Task: estimate the evGW0@PBEsol result for Ga3BP4 in No. 38.
Answer: calculated band-gap energy 1.56 eV